Simulation summary

Formula, Space group, System, Method, Remark, avg. NN distance at the Ba site (4 neighbors) [Å]
BaPdO2, Imma, on the lattice of PbPdO2, GGA-PBE, doubtful, 2.484